Computed values

We ran r2SCAN+SOC on a (010)-oriented surface of orthorhombic HfZr₄CN₄ (Imm2, #44) (9.1 Å thick) (remark: doubtful: it includes the strain energy of another functional's geometry) and found that its surface energy σ is 1.59 J/m².

When the (010) surface of Nb5Al (Cmmm) (6.8 Å film) is calculated with hybrid DFT (HSE06) (remark: doubtful: it includes the strain energy of another functional's geometry), the surface energy σ is 2.75 J/m².

We ran r2SCAN+rVV10 on a (010)-oriented surface of orthorhombic ordered BaSn₀.₅Ge₀.₅ (Amm2, #38) (7.7 Å thick) (remark: doubtful: it includes the strain energy of another functional's geometry) and found that its surface energy σ is 0.92 J/m².

When the (010) surface of AgZnGaTe3 (Cm) (8.7 Å film) is calculated with AM05 (remark: doubtful: it includes the strain energy of another functional's geometry), the surface energy σ is 0.26 J/m².

When a (010)-oriented surface of monoclinic Pb₃SSe₂ (P2₁/m, #11) (6.4 Å thick) is calculated with PET-OMAD-S (machine-learned potential), the surface energy σ is 0.55 J/m².

When a (10-11)-oriented surface of rhombohedral Sc₃Zr₂N₄ (R-3m, #166) (11.0 Å thick) is calculated with DFT (LDA) (remark: doubtful: it includes the strain energy of another functional's geometry), the surface energy σ is 2.96 J/m².

We ran DFT-PBEsol on a (11-20)-oriented surface of hexagonal Ta₃AsP₂ (P-6m2, #187) (9.9 Å thick) and found that its surface energy σ is 2.70 J/m².

We ran DFT-PBEsol on a (100)-oriented surface of monoclinic CoAuCu₄Sn₆ (C2/m, #12) (18.7 Å thick) and found that its surface energy σ is 1.15 J/m².

We ran DFT-PBEsol on a (10-10)-oriented surface of beta-strontium cyanamide (6.8 Å thick) and found that its surface energy σ is 0.86 J/m².

When a (10-10)-oriented surface of hexagonal Cu₁₁Al (P-62m, #189) (7.6 Å thick) is calculated with DFT-PBEsol, the surface energy σ is 1.94 J/m².

We ran SevenNet-0 (machine-learned potential) on the (010) surface of MnOF2 (P21/c) (7.4 Å film) and found that its surface energy σ is 0.38 J/m².

When a (001)-oriented surface of orthorhombic HfCoAs (Pnma, #62) (10.7 Å thick) is calculated with DFT (r2SCAN), the surface energy σ is 2.36 J/m².

We ran SevenNet-l3i5 (machine-learned potential) on the (0001) surface of AgCu8 (R-3) (12.5 Å film) and found that its surface energy σ is 1.37 J/m².

We ran r2SCAN+SOC on the (100) surface of Pt2PdB (Cmcm) (8.4 Å film) (remark: doubtful: it includes the strain energy of another functional's geometry) and found that its surface energy σ is 1.75 J/m².

When a (010)-oriented surface of orthorhombic ZrCoSi (Pnma, #62) (7.6 Å thick) is calculated with r2SCAN+rVV10, the surface energy σ is 2.83 J/m².

We ran DFT-PBEsol on a (10-10)-oriented surface of hexagonal Ca₂Ag (P-62m, #189) (7.1 Å thick) and found that its surface energy σ is 0.60 J/m².

We ran hybrid DFT (HSE06) on a (11-20)-oriented surface of rhombohedral ordered ScTe₀.₅Se₀.₅ (R-3m, #166) (13.8 Å thick) (remark: doubtful: it includes the strain energy of another functional's geometry) and found that its surface energy σ is 0.76 J/m².

We ran DFT-PBEsol on a (100)-oriented surface of tetragonal YZnSbO (P4/nmm, #129) (4.0 Å thick) and found that its surface energy σ is 0.70 J/m².

When a (11-20)-oriented surface of rhombohedral NiCu₄Al₂ (R3m, #160) (5.3 Å thick) is calculated with hybrid DFT (HSE06) (remark: doubtful: it includes the strain energy of another functional's geometry), the surface energy σ is 1.42 J/m².

We ran hybrid DFT (HSE06) on a (110)-oriented surface of tetragonal TaNi₂Al₃ (P4/mmm, #123) (8.1 Å thick) (remark: doubtful: it includes the strain energy of another functional's geometry) and found that its surface energy σ is 2.01 J/m².

When a (010)-oriented surface of orthorhombic strontium metasilicate (Pna2₁, #33) (22.5 Å thick) is calculated with optB86b-vdW (remark: doubtful: it includes the strain energy of another functional's geometry), the surface energy σ is 0.69 J/m².

When a (010)-oriented surface of monoclinic LaYFe₂CGe₂ (Cm, #8) (4.0 Å thick) is calculated with hybrid DFT (HSE06) (remark: doubtful: it includes the strain energy of another functional's geometry), the surface energy σ is 1.76 J/m².

We ran DFT (LDA) on a (100)-oriented surface of orthorhombic KSnH (Ama2, #40) (14.0 Å thick) (remark: doubtful: it includes the strain energy of another functional's geometry) and found that its surface energy σ is 0.47 J/m².

We ran DFT (r2SCAN) on a (110)-oriented surface of tetragonal La₅PtZn₄ (P4/mmm, #123) (7.8 Å thick) (remark: doubtful: the cells may differ in a second way, such as a distortion that only some of them made, so their differences needn't come from the stated change) and found that its surface energy σ is 0.85 J/m².

We ran DFT (LDA) on the (010) surface of CN (Pnnm) (13.2 Å film) (remark: doubtful: it includes the strain energy of another functional's geometry) and found that its surface energy σ is 2.32 J/m².

When a (10-10)-oriented surface of hexagonal ZrTi₅ (P-62m, #189) (4.4 Å thick) is calculated with EAM (force field), the surface energy σ is 1.52 J/m².

We ran DFT (r2SCAN) on a (11-20)-oriented surface of trigonal SrMgAu₂Ge₂ (P-3m1, #164) (8.9 Å thick) and found that its surface energy σ is 0.86 J/m².

We ran HSE03 on a (110)-oriented surface of tetragonal Sc₄PdAg₃ (P4/mmm, #123) (11.8 Å thick) (remark: doubtful: it includes the strain energy of another functional's geometry) and found that its surface energy σ is 1.20 J/m².

We ran MACE-MPA-0 (machine-learned potential) on a (110)-oriented surface of monoclinic BaAg₃Sb₂ (C2/m, #12) (8.8 Å thick) and found that its surface energy σ is 0.51 J/m².

When a (10-10)-oriented surface of trigonal RuIr (P-3m1, #164) (9.4 Å thick) is calculated with WC (remark: doubtful: it includes the strain energy of another functional's geometry), the surface energy σ is 3.16 J/m².

When the (10-10) surface of Zr3CuAl3Si2 (P-62m) (17.4 Å film) is calculated with DFT-PBEsol, the surface energy σ is 1.95 J/m².

When a (010)-oriented surface of orthorhombic Rh₅Sn (Cmmm, #65) (17.4 Å thick) is calculated with DFT (LDA) (remark: doubtful: it includes the strain energy of another functional's geometry), the surface energy σ is 3.18 J/m².